At the PET-OMAD-S (machine-learned potential) level, RhMg2 [Cmcm, orthorhombic] (remark: without LO-TO splitting) shows a highest zone-center phonon of 394 cm-1.
At the GGA-PBEsol level, Sn3SiSe8 [C222, orthorhombic] shows a volume of 26.4 Å³/atom.